Computed values

InGaZnO4, recoiling O atom, layered, Ga/Zn-ordered structure, axes b < a < c, bonded to 3 In and 1 Zn, 182-atom cell at 0 K, kicked along [-0.74 1 -0.52], 51° from pointing at a bonded neighbour, on a line that passes 0.7 Å from the Ga atom 3.8 Å ahead, one trajectory after a recoil of 17.2 eV
functional: r2SCAN molecular dynamics
remark: may be off, as a trajectory didn't conserve energy well; may depend on the k-points and the cell's size
potential energy over the perfect crystal's (at 312.18 fs): 9.97 eV
potential energy over the perfect crystal's (at 469.68 fs): 8.95 eV

Sb₂Te₃, primary Te recoil, tetradymite structure, bonded to 3 Sb, 140-atom cell at 0 K, at r2SCAN+rVV10's lattice, kicked along [0.09 0.91 -1 0.08], 16° from pointing at a bonded neighbour, on a line that passes 0.8 Å from the Sb atom 2.9 Å ahead, one trajectory after a recoil of 17.2 eV
functional: r2SCAN molecular dynamics
potential energy over the perfect crystal's (at 880.59 fs): 5.06 eV

AlF3, recoiling F atom, α-AlF3 structure, bonded to 2 Al, 176-atom cell at 0 K, kicked along [0.7 0.3 -1 0.95], 28° from pointing at a bonded neighbour, on a line that passes 0.8 Å from the F atom 5.0 Å ahead, one trajectory after a recoil of 42.8 eV
functional: RPBE on r2SCAN geometries
remark: not checked against measurements
potential energy over the perfect crystal's (at the trajectory's highest frame): 27.00 eV

BN (space group No. 216), primary B recoil, bonded to 4 N, 184-atom cell at 0 K, kicked along [-1 1 0.2], 43° from pointing at a bonded neighbour, on a line that passes 0.3 Å from the B atom 2.5 Å ahead, one trajectory after a recoil of 117 eV
functional: HSE06 on r2SCAN geometries
remark: not checked against measurements
potential energy over the perfect crystal's (at the trajectory's highest frame): 86.85 eV